Simulation summary

| compound | system | functional | remark | result |
|---|---|---|---|---|
| HBr-treated amorphous InGaZnO$_4$ (bare before treatment, 6.0 HBr/nm² adsorbed) | removal of one surface atom as H2O(g), 1.16 nm² cell | HSE06//r²SCAN+rVV10 | not checked against measurements; a rebuilt layer, which a real surface needn't reach; an upper bound; one patch of a glass that a learned potential made | minimum removal energy over the sites sampled, any ligands coming from the surface 1.26 eV |
| one CO molecule on freestanding N-doped porous graphene (pore of one missing six-atom ring, 6 substitutional N atoms at the rim) | at the transition state for passing through | r²SCAN+rVV10 | - | average in-plane displacement of the opening's nearest atoms away from the guest 0.01 angstrom; maximum displacement of the membrane atoms 0.01 angstrom; deformation energy E$_{def}$ of the sheet 0.01 eV; net spin magnetisation 0.00 μ_B |
| Mg/Ti co-substituted wurtzite GaN with cation-site fractions of 8.33% Mg and 8.33% Ti | stress-free, one quasi-random Ga40Mg4Ti4N48 cell | r²SCAN+rVV10 | not checked against measurements | lattice constant a 3.204 angstrom; lattice parameter c 5.173 angstrom |
| hydroxylated monoclinic-phase HfO$_2$ ($\bar{1}$11), OH site density 2.3 per nm² terminal plus 2.3 per nm² bridging | reaction O-H* + MoCl5 → O-MoCl4* + HCl (first ligand exchange), 1.31 nm² cell | RPBE//r²SCAN+rVV10 | r2SCAN+rVV10 missed its lab check on barriers; a higher saddle may lie on the way; a lower path may exist; no saddle was found; other bonds change too | activation barrier from the start of the path 0.54 eV |